With DFT (r2SCAN), we obtain for wurtzite CdO (P6_3mc, #186) (uniaxial [11-20] strain of +2%) a ΔE vs. the undeformed cell of 0.839 meV per atom and an applied uniaxial stress (σ > 0 for tension) of 0.776 GPa.

Calculations on MnNi2Sb (Pm-3m, #221) (-3.6% biaxial (001) strain at constant perpendicular cell length) with MACE-MPA-0 (machine-learned potential) yield a ΔE vs. the undeformed cell of 34.76 meV per atom and a ⟨σ_∥⟩ (tension positive) of -11.61 GPa.

Calculations on C5FeO5 (C2/c) (+2% biaxial strain in the (001) plane) with r2SCAN+D3(BJ) yield a ΔE vs. the undeformed cell of 0.539 meV per atom and a ⟨σ_∥⟩ (tension positive) of 0.261 GPa.

Calculations on Cu4In4SSe7 (Imm2, #44) (uniaxial [010] strain of -3.6%) with PET-OMAD-S (machine-learned potential) yield a ΔE vs. the undeformed cell of 6.183 meV per atom and an applied uniaxial stress (σ > 0 for tension) of -2.300 GPa.